{"formula": "GaP", "case": "vacancy–Si complex (VGa–SiGa), charge -1, spin 1/2, about C1 symmetry, nucleus: P with 3 Ga at 2.31 to 2.33 Å, 3.63 Å from the atom with the most spin", "xc": "r²SCAN on HSE06 geometries", "remark": "rough, as it's sensitive to the k-mesh; the isotropic part lacks core polarization", "isotropic ³¹P hyperfine coupling constant [MHz]": 35.5, "axial hyperfine parameter b of phosphorus-31 (with A∥ = a + 2b) [MHz]": 5.51}
{"formula": "4H-SiC", "case": "P–Cl complex (PSi–ClC), 4H polytype, charge +1, spin 1/2, on the hexagonal site of C and the hexagonal site of Si, about Cs symmetry, nucleus: P with 3 C at 1.81 Å and 3 Si at 2.47 Å, part of the defect, 4.25 Å from the atom with the most spin", "xc": "DFT-HSE06", "remark": "rough, as it's sensitive to the k-mesh; the isotropic part lacks core polarization", "isotropic ³¹P hyperfine coupling constant [MHz]": 6.66, "axial hyperfine parameter b of phosphorus-31 (with A∥ = a + 2b) [MHz]": 0.15}